Computed values

crystal; symmetry; case; theory; remark; mean in-plane tensile surface stress [N/m]
Ba2SrSnSe4; P2/m; (0 0 1) face, half a plane of BaSn termination above 2 Se; r²SCAN+rVV10; -; 0.1
MgAu2; Cmcm; (0 0 1) face, MgAu2 termination above MgAu2; r2SCAN meta-GGA; -; 1.8
NiGe2; Cmce; (100) surface, ending in half a plane of Ge over Ni; r2SCAN meta-GGA; -; 2.4
Mn5GeB2; I4/mcm; (1 0 1) face, half a plane of Mn termination above Mn and B; r2SCAN meta-GGA; -; 1.0
YPdPt2; P4/mmm; (0 0 1) face, half a plane of Pt termination above YPd; r2SCAN meta-GGA; -; 0.5
GeSbTe3; R-3; (10-17) face, half a plane of Te termination above Te (out of SbTe), Ge, Sb (out of SbTe), Te, half a plane of Te and Te; r²SCAN+rVV10; -; 0.2
Ca3Au; Pnma; (1 0 0) face, 2 Ca termination above Au; r2SCAN meta-GGA; -; 0.6
Zr2Pd3Cu; P4mm; (1 0 0) face, half a plane of ZrPd2 termination above ZrPdCu; r2SCAN meta-GGA; -; 1.1
ErPdP; Pnma; (1 0 0) face, Er termination above Pd; r2SCAN meta-GGA; -; 0.1
Y2PdGa; P21/m; (1 0 -1) face, Y termination above Y and Ga; r2SCAN meta-GGA; -; 1.1
LaCuSb2; P4/nmm; (0 0 1) face, half a plane of Sb termination above La; r²SCAN+rVV10; -; 0.3
A15 V3Ga; -; (1 1 0) face, half a plane of Ga termination above 2 V; r2SCAN meta-GGA; -; 2.2
PbSb2Te4; R-3m; (10-14) face, half a plane of Pb termination above Te; r²SCAN+rVV10; -; -0.1
TmWO4Cl; P-1; (1 1 1) face, Tm termination above O; r2SCAN meta-GGA; 4f levels left out; -0.1
YPtGe; Pnma; (100) surface, ending in half a plane of Y over Ge; r2SCAN meta-GGA; -; 1.2
BaZnMnF6; P312; (11-20) surface, ending in F over F and F; r²SCAN+U; -; 0.4
MnCo6Al5; Cmmm; (021) surface, ending in half a plane of Al over Co, Al, Co, Al, Co and Mn; r2SCAN meta-GGA; -; 1.3
α-ThSi2-type LaGe2; I41/amd; (001) surface, ending in Ge over La; r2SCAN meta-GGA; -; -1.1
BaAuGa; P213; (2 0 1) face, Au termination above Au and BaGa; r2SCAN meta-GGA; -; 0.0
RbCeSe2; R-3m; (10-14) surface, ending in Se over RbCe; r²SCAN+rVV10; -; 0.4
Cu2TiS3; C2/m; (1 0 0) face, Cu termination above S; r2SCAN meta-GGA; -; -0.4
CaRh2In2; P4/mbm; (2 0 1) face, Rh termination above In; r2SCAN meta-GGA; -; 2.3
Ni2Ge; P63/mmc; (11-20) face, Ni2Ge termination above Ni2Ge; r2SCAN meta-GGA; -; 4.6
chlorargyrite (AgCl); -; (3 1 1) face, half a plane of Cl termination above Ag; r2SCAN meta-GGA; -; 0.2
BaIr2B2; I4/mmm; (001) surface, ending in half a plane of Ba over B; r2SCAN meta-GGA; -; 0.5
Rb2Mo3O9(SeO3); P63; (10-10) face, half a plane of O termination above half a plane of O and O; r2SCAN meta-GGA; -; 0.6
Ba3Sn5; Cmcm; (110) surface, ending in Sn over Sn and 2 Ba; r2SCAN meta-GGA; -; 0.0
half-Heusler MgCuSb; F-43m; (1 0 0) face, half a plane of Cu termination above MgSb; r2SCAN meta-GGA; -; -0.2
C20H28CoNa2O26; P-1; (1 1 0) face, HO3 termination above CH5O; r²SCAN+U+rVV10; -; 0.0
Ta2O5; C2/m; (3 1 1) face, half a plane of O termination above Ta, half a plane of O and O; r2SCAN meta-GGA; -; -1.4
TiNb3S6; P6322; (10-10) face, half a plane of Nb2S4 termination above TiNb2S4; r2SCAN meta-GGA; -; 0.8
V3Te; Pm-3n; (1 1 1) face, half a plane of V termination above Te; r2SCAN meta-GGA; -; 2.1